rev-vdW-DF2 predicts that the elementary step SiH(CH₃)₃* + * → SiH(CH₃)₂* + CH₃* on Ir(111) (remark: not checked against measurements) has a surface reaction energy ΔE, each adsorbate in its own cell of -0.86 eV.

r2SCAN ΔSCF on r2SCAN+rVV10 geometries predicts that a C atom (in a molecule with no bond to the surface; bonded to 3 H and C) of intact adsorbed acetic acid on (101) face of alpha-cristobalite SiO₂ with 2.4 O-bound trimethylsilyl groups and 2.4 OH groups per square nanometre (θ = 0.61 nm⁻²) (remark: not checked against measurements; one of several forms of this termination; at best metastable, as a reacted form is lower) has a ΔEB(C 1s) relative to C coordinated by 3 H and one C in AcOH gas of -0.99 eV, a C 1s chemical shift in the initial-state approximation, referenced to carbon bonded to 3 H and one C in the free AcOH molecule of -0.03 eV and a final-state contribution to the C 1s core-level shift relative to C bonded to 3 H and C in gas-phase AcOH of -0.96 eV.

r²SCAN predicts that interstitial O in Pd (space group Fm3̄m) (in equilibrium with O₂ at 1 bar, compound phases excluded) (remark: this method missed its lab check on heats of solution; run without spin, though r2SCAN would give the crystal moments) has a base-10 logarithm of the solid solubility of oxygen at 100 °C in atoms per matrix atom of -12.0, a base-10 logarithm of the solid solubility of oxygen at 400 °C in atoms per matrix atom of -8.7 and a base-10 logarithm of the solid solubility of oxygen at 800 °C in atoms per matrix atom of -7.1.

DD-r2SCAN gives antisite Si on the N sublattice in beta-Si₃N₄ (most stable geometry for each charge state) (remark: not checked against measurements) a defect relaxation volume in charge state +2 at EF = E_VBM of 14.6 Å^3 and a relaxation volume (charge state +2, electron reservoir at the CBM) of 19.1 Å^3.

optB88-vdW//r2SCAN+rVV10 gives the reaction HfCp(NMe2)3 → Hf(C5H5)(NMe2)2* + NMe2* (HfCp(NMe2)3 = (cyclopentadienyl)tris(dimethylamido)hafnium) at a full inhibitor layer of ethanethiol (bound by EtSH → C2H5S* + ½ H2; 6.3 per nm²), less one molecule per cell, on bare Ru(0001) (1.57 nm² cell) (remark: not checked against measurements; from a constrained structure, not a true saddle) a transition-state energy referenced to the reactants at infinite separation of 3.80 eV, a transition-state energy relative to the adsorbed state of 4.65 eV and an increase in TS energy caused by the inhibitor, relative to the uninhibited surface, each at its best site of 5.51 eV.

r2SCAN with spin–orbit coupling + Boltzmann transport with a constant mean free path gives LuAu₃Al₇ (space group R3̄c) (r2SCAN-optimized geometry) (remark: the same calculation in r2SCAN missed its lab check; so anisotropic that a polycrystal's value can lie far from the mean) a 295 K ordinary Hall coeff. (low field, B along a, − for electrons, + for holes) of 10.9 ×10⁻¹⁰ m³/C, a 295 K low-field ordinary Hall coefficient (B along c, electrons negative, holes positive) of 4.77 ×10⁻¹⁰ m³/C and a direction-averaged initial slope dρ_H/dB of the ordinary Hall resistivity at 295 K (negative if electron-like) of 8.83 ×10⁻¹⁰ m³/C.

r2SCAN-D4//ωB97X-D3(BJ) gives the gas-phase dissociative electron attachment e⁻ + pyrrolidine → C4H8N⁻ (SMILES [CH]1CCCN1) + H (remark: not checked against measurements) a thermodynamic threshold energy at 0 K of 4.05 eV.

r²SCAN gives a Zr atom occupying a Zn lattice site in ZnInGaO₄ (space group R3m) (ordered approximant, net defect charge +2 e) a nearest-neighbor Zr–O distance of 1.99 Å, a radial force constant of the shortest Zr–O pair of 13.2 eV/Å², a distance from Zr to each of its 2nd to 4th closest O neighbours of 2.00 Å, a radial force constant kr between Zr and each of the 2nd to 4th closest neighbouring O atoms of 14.3 eV/Å², a Zr–O distance (5th nearest O atom) of 2.34 Å and a Zr–O stretching force constant for the 5th nearest O atom of 1.2 eV/Å².

r2SCAN-D4/SMD//B3LYP-D4 with 12 explicit outer waters predicts that H⁺ release from aqueous [FeF(H₂O)₅]⁺ to form dissolved [FeF(OH)(H₂O)₄] (remark: the same calculation in ωB97M-V/SMD missed its lab check; the method's mean absolute error on like measurements is 2.6 log units) has an acid ionization constant (pK_a) at 25 °C of 7.5.

ωB97M-V without VV10//ωB97X-D3(BJ) gives gaseous ZnEt(vinyl) (name: ethyl(vinyl)zinc) a μ of 0.27 D.

PBE0-D3(BJ)//ωB97X-D3(BJ) gives the gas-phase ion-pair formation e⁻ + GaHCl → GaCl⁺ + H⁻ + e⁻ (remark: not checked against measurements) a thermodynamic threshold energy at 0 K of 10.20 eV.

r²SCAN predicts that an O atom (bonded to 2 In and 1 Ga; 3.95 Å from the defect) at interstitial H (charge -1; as H on metal; nearest metals Zn at 1.8 Å, In at 1.9 Å, Ga at 2.9 Å, Zn at 3.1 Å and In at 3.1 Å) in amorphous mixed oxide of indium, gallium and zinc in the atomic proportions 3:2:1 (remark: such values missed their lab check; a learned potential made the glass; usually not the lowest form at this charge) has a C_Q (e²qQ/h) of ¹⁷O of 5.86 MHz and a η (EFG) of 0.11.